Compound	Symmetry	Case	Functional	Remark	Result	experiment
CoCuSn₆	R3̄	-	DFT (PBEsol)	-	volume 22.6 Å³ per atom	-
NaFeH₃	P6₃/mmc	up-down-up-down spin configuration	AM05	-	largest local spin magnetic moment μ_spin 0.000 Bohr magnetons	-
Ni2AgSn	Ama2	at 4 GPa	HSE06 hybrid DFT	-	volume 14.2 Å³ per atom	-
Ni₂V₂Si₃Ge	P4mm	-	WC	-	formation energy from the elements -0.27 eV per atom	-
CoPtNi₂Si₅	Imm2	-	r2SCAN+rVV10	-	DOS within ~0.2 eV of EF 0.368 states/eV per atom	-
wurtzite beryllium oxide	P6₃mc	-	HSE06@PBE	-	calculated bandgap 9.51 eV	band gap = 10.6 eV
Au₄Ga	I4̄2m	-	DFT-LDA	doubtful: it includes the strain energy of another functional's geometry	formation energy from the elements 0.10 eV per atom	-
TaNbMo₂	Pmmm	(010)-plane biaxial strain: -2%	MACE-MPA-0 (machine-learned potential)	-	volume 16.5 Å³ per atom	-
Ti₂SSe₃	Pm	-	rev-vdW-DF2	-	formation energy from the elements -1.23 eV per atom	-
Al₆In₂N	Fm3̄m	-	HSE06 hybrid DFT	doubtful	DOS within ~0.2 eV of EF 0.236 states/eV per atom	-
famatinite-type In₃GaAs₄	I4̄2m	-	BEEF-vdW	-	incompressibility 48 GPa	-
wurtz-stannite copper zinc germanium selenide	-	-	PET-OMat-S (machine-learned potential)	-	incompressibility 59 GPa	-